the Σ7 (41-50) twin boundary in WC-type WC | DFT (r2SCAN) (remark: not checked against measurements) | grain boundary energy: 3.262 J/m² | excess volume per area: 0.19 Å
the reaction CHCHCH* → C2H2* + CH* on N/Ti-terminated TiN(100) | r²SCAN+rVV10//rev-vdW-DF2 (remark: the same calculation in rev-vdW-DF2 missed its lab check) | activation barrier from the adsorbed reactant: 1.95 eV
CrB-type VB, r2SCAN-relaxed structure, c < a < b | hybrid DFT (HSE06) | product ρλ of resistivity and mean free path (constant mean free path, along a): 19.6 ×10⁻¹⁶ Ω m² | product ρλ of resistivity and mean free path (constant mean free path, along b): 13.2 ×10⁻¹⁶ Ω m² | product ρλ of resistivity and mean free path (constant mean free path, along c): 12.5 ×10⁻¹⁶ Ω m² | product ρλ of resistivity and mean free path (constant mean free path, from the conductivity's mean over directions): 14.5 ×10⁻¹⁶ Ω m²
O2-substituted 1T-HfSe2 single layer, O2 on the Se sublattice, free-standing | hybrid DFT (HSE06) (remark: the same atoms are lower as another defect; such sites, shapes and spins missed their lab check) | net spin moment (charge +2): 0.0 μB | net spin moment (charge 0): 0.0 μB | net spin moment (charge -2): 0.0 μB
hydroxylated rutile SnO2(110), with 4.7 terminal OH and 4.7 bridging OH per nm², butanethiol adsorbed, 1.29 nm² cell | transition-state theory on optB88-vdW//r²SCAN+rVV10 (remark: not checked against measurements; sensitive to the slab's thickness) | Arrhenius activation energy of molecular desorption (250 °C): 0.69 eV | log10 of the rate constant of molecular desorption in s⁻¹ (150 °C): 8.9 | log10 of the rate constant of molecular desorption in s⁻¹ (250 °C): 10.5 | log10 of the rate constant of molecular desorption in s⁻¹ (350 °C): 11.6 | log10 of the rate constant of molecular desorption in s⁻¹ (450 °C): 12.3
GaMe3 adsorbed on bare C54-TiSi2(001), coverage 0.64 per nm², reacted: split into GaC2H6 (on Si and Ti) and CH3 (on Si and Ti), 1 Ga-C bond opened | rev-vdW-DF2 (remark: not checked against measurements; the thin slab distorts; the surface is metastable, as it has a lower form; other products may be lower) | reactive adsorption energy from the gas (negative if exothermic): -2.08 eV
beta-Si3N4 in P63/m, Ga on Si's site | DD-RSH-CAM (remark: this charge state isn't settled) | distance from the Ga atom to its nearest neighbour, N (charge +1): 1.85 Å | displacement of the Ga atom from the lattice site (charge +1): 0.09 Å
the gas-phase ligand exchange Mo(CH2CHCH2)Cp(CO)2 + BH3 → MoHCp(CO)2 + BH2CH2CHCH2 | transition-state theory with Eckart tunneling on ωB97M-V//ωB97X-D3(BJ) (remark: not checked against measurements) | log10 of the rate constant in cm³ molecule⁻¹ s⁻¹ (100 °C, high-pressure limit): -24.0 | log10 of the rate constant in cm³ molecule⁻¹ s⁻¹ (200 °C, high-pressure limit): -20.3 | log10 of the rate constant in cm³ molecule⁻¹ s⁻¹ (300 °C, high-pressure limit): -18.2 | log10 of the rate constant in cm³ molecule⁻¹ s⁻¹ (400 °C, high-pressure limit): -17.2
an isolated pair of neutral Ti and Ga atoms, lowest electronic state found, positive if the Ga end is positive | scalar-relativistic r²SCAN | dipole moment (2 Å apart): -2.10 D | dipole moment (2.2 Å apart): -2.52 D
rhombohedral ZnInGaO4 in No. 160, S dopant on an O site, ordered configuration, O site (1 Ga, 3 Zn neighbors), charge state q = 0, n_def = 1 × 10²⁰ cm⁻³, direction-averaged | HSE06 (partly with r²SCAN force constants) + T-matrix and Boltzmann transport (remark: the same calculation in r2SCAN missed its lab check; the real, disordered material conducts heat much less well) | lattice thermal conductivity at 300 K (with only the defect's mass change): 25.3 W/(m K) | lattice thermal conductivity at 300 K (with only the defect's force-constant change): 22.5 W/(m K)
h-BN-like layered hexagonal AlN (layers held flat), film constrained in plane to the (0001) net of the wurtzite phase, equibiaxial strain -2% | r²SCAN+rVV10 (remark: not checked against measurements) | lattice constant a: 3.042 Å | lattice constant c: 4.504 Å
the gas-phase dissociation Ge(allyl)Cl3⁻ → Ge(allyl)Cl2 + Cl⁻ | ωB97M-V//ωB97X-D3(BJ) (remark: not checked against measurements) | dissociation energy at 0 K: 1.75 eV
BHCl(a) → BH(a) + Cl(a) on the Ni(111) facet | rev-vdW-DF2 (remark: this method missed its lab check; the saddle has no imaginary mode on a rigid slab) | activation barrier from the adsorbed reactant: 0.46 eV
SiBr3CH3(a) → SiBr2CH3(a) + Br(a) on the Mo(110) facet | r²SCAN+rVV10//rev-vdW-DF2 (remark: the same calculation in rev-vdW-DF2 missed its lab check; further bonds break past the saddle) | activation barrier from the adsorbed reactant: 0.06 eV | energy of the transition state relative to the gas-phase reactant: -1.05 eV
cubic NbN in No. 225, stretched along [110], otherwise unconstrained | DFT (r2SCAN) (remark: in r2SCAN the structure is unstable, or nearly so, even before it's strained) | transverse strain (perpendicular to the load and to [001], at 7.2% tensile strain): -4.5 % | transverse strain (perpendicular to the load and to [001], at 7.5% tensile strain): -4.8 %
amorphous oxide with a metal composition of In:Ga:Zn = 5:1:6, O atom (bonded to 2 In and 2 Zn; 3.64 Å from the defect) (the lower in coupling of 2 such) at an O vacancy holding one H (charge -1; as H on metal; the missing O was bonded to 1 In, 1 Ga and 1 Zn; nearest metals In at 1.7 Å, In at 2.0 Å, In at 2.3 Å, Zn at 2.3 Å and Zn at 3.7 Å) | DFT (r2SCAN) (remark: such values missed their lab check; a learned potential made the glass; the structure isn't a minimum in HSE06; metals trap two of the electrons, and in HSE06 such forms are almost never as stable as charge +1) | quadrupole coupling C_Q of ¹⁷O: -3.32 MHz | field-gradient asymmetry η: 0.82
gas-phase reaction CH3CH(CH3)NCCHNC(CH3)CH3 → CH3C(CH3)NCH + CH3CH(CH3)NC | a collision-limit estimate on CCSD(T)//PBE0-D3(BJ) with Lindemann falloff (remark: not checked against measurements) | log10 of an upper bound on the rate constant in s⁻¹ (300 °C, in 100 Pa of N2): 3.3
W(CH2)* dissociation to W* + CH2* over the Si-terminated tetragonal WSi2(112) slab | rev-vdW-DF2 (remark: this method puts whole depositions too far uphill; the surface itself rearranges) | reaction energy (each species adsorbed separately): 0.44 eV
rhodium cluster (n = 3) on a monolayer MoS2 support, unreacted with the surface | rev-vdW-DF2 (remark: the same calculation in r2SCAN+rVV10 missed its lab check; rests on an intact structure that is metastable against reacting with the surface) | energy of the heaped or upright form less the flat-lying form: 0.71 eV
regular Ga-O bond near the a-HfO2/a-InGa3Zn2O8 interface, 2.2 Å into the amorphous InGa3Zn2O8 from interface 1, total charge 0, reaction: Ga-O + H2 → Ga-H + H-O | r²SCAN+rVV10 (remark: one path at one site in one model; the bonds that change differ from those named; not checked against measurements) | forward barrier: 1.38 eV | reverse barrier: 1.39 eV | reaction energy (final less initial state): -0.01 eV
the reaction Hf(CH3)2(Cp)* → Hf(CH3)(Cp)* + CH3* on Si-terminated HfSi(210) (axes b < c < a) | rev-vdW-DF2 (remark: this method puts whole depositions too far uphill) | reaction energy (each species adsorbed separately): 0.35 eV
clean Si(001)-2×1, with one Sn atom in the nearest like top site that isn't bonded to the site, reaction SiH3CH3(g) → SiH2CH3* + H* (dissociative adsorption) at the two atoms of one dimer (bare Si and bare Si), 2.36 nm² cell | r²SCAN+rVV10 (remark: this method missed its lab check on barriers) | activation barrier (from the adsorbed state): 0.39 eV | transition-state energy (relative to the separated reactants): -0.27 eV | reverse barrier: 2.02 eV
gas-phase reaction Zn(NiPr2)2 → ZnH(NiPr2) + iPrN=CMe2 | r²SCAN-D4//PBE0-D3(BJ) (remark: not checked against measurements) | reaction enthalpy at 298 K: 87.3 kJ/mol
bare Ru(0001), reaction Ru(tmm)(CO)3 → C7H5O3Ru* + H* (by C-H scission; Ru(tmm)(CO)3 = tricarbonyl(trimethylenemethane)ruthenium) at a full inhibitor layer of butanethiol (bound by BuSH → C4H9S* + ½ H2; 5.7 per nm²), less one molecule per cell,, 1.57 nm² cell, gas at 10 Pa | transition-state theory on rev-vdW-DF2//r²SCAN+rVV10 (remark: not checked against measurements; an unconfirmed saddle; with estimated vibrations) | Arrhenius activation energy of the reaction from the adsorbed state (250 °C): 1.21 eV | log10 of the rate constant of the reaction from the adsorbed state in s⁻¹ (250 °C): 0.8 | log10 of the reverse rate constant in s⁻¹ (250 °C): 5.5 | log10 of the reaction probability per collision (250 °C): -13.5
isolated neutral O–I diatomic system, lowest potential curve found, separated-atom asymptote set to zero | scalar-relativistic LDA (remark: not checked against measurements) | interaction energy (1.8 Å apart): -4.098 eV
second intermediate in the aqueous cleavage of the Ge-O bond of Ge(OH)3-OH by H2O2 (keeping its O-O bond), 3 further explicit waters, etchant at 1 mol/L, associative path; at this point: adduct | B3LYP-D4/C-PCM | Ge-O distance (bond to the leaving group): 2.041 Å
Σ5 (310)[001] symmetric tilt grain boundary in fcc Cu, 0 K tensile test normal to the GB at fixed cross section, bicrystal model with 40 sites, 3.6 Å smallest width and 12 Å GB spacing, plane waves up to 450 eV, elongation relative to the clean bicrystal, tension positive | DFT (PBEsol) | normal stress (at 16.5% strain): 18.6 GPa
cubic RuSi in No. 221, random distribution of Si on the Ru sublattice, 12% of Ru sites, equivalent to 6.1 per 100 total lattice sites | DFT (PBEsol) (remark: many defects may have changed form on relaxing; not fully relaxed) | density: 7.86 g/cm³ | volume change from the perfect crystal with as many sites (uncertain by 0.5 points or more): 2.6 %
amorphous Zr2Al2O7, reaction Al-O + NH3 → Al-NH2 + H-O of one molecule with one Al-O bond, at one 1.79 Å bond picked for a low product, with the attacked Al bonded to 4 O, and the leaving O to 2 Al and 1 Zr at angles of 112° and 135° to the bond | PBE0-D3(BJ) on r²SCAN+rVV10 geometries (remark: a learned potential made the glass; the attacked bond doesn't fully break) | theoretical gap of the cell at Γ (at the transition state): 5.91 eV | theoretical gap of the cell at Γ (in the product): 6.19 eV
the reaction NH2* + O* → NH* + OH* on Si-terminated IrSi(011) (axes b < a < c) | r²SCAN+rVV10//rev-vdW-DF2 (remark: not checked against measurements) | reaction energy (each species adsorbed separately): -0.08 eV
P6₃mc phase of ZnO with 1.39% of its zinc atoms replaced by zirconium (5.9×10²⁰ cm⁻³), neutral dopants arranged periodically, fixed undoped r2SCAN cell, without spin-orbit interaction | LAK on r²SCAN geometries (remark: the same calculation in HSE06 missed its lab check) | theoretical change in the band gap (undoped host with as many electrons in jellium): -0.009 eV | rise of the absorption edge (undoped host with as many electrons in jellium): 1.314 eV | optical effective mass (undoped host with as many electrons in jellium): 0.469 m_e | unscreened plasma energy (undoped host with as many electrons in jellium): 1.86 eV
pristine W(110), O atom (in OH; bonded to H, and to 3 W of the surface; one of 2 alike) of reacted H2O2 (split into 2 × OH (on W)), areal coverage of 0.88 per square nanometer | r²SCAN ΔSCF on r²SCAN+rVV10 geometries (remark: not checked against measurements; other products may be lower) | core-level O 1s binding-energy shift (relative to O bonded to H and O in gaseous H2O2, after adding the adsorbate-free surface's work function): -3.22 eV | initial-state part of the O 1s shift (relative to O bonded to H and O in gaseous H2O2, after adding the adsorbate-free surface's work function): 1.11 eV | final-state (screening) part of the O 1s shift (relative to O bonded to H and O in gaseous H2O2, after adding the adsorbate-free surface's work function): -4.33 eV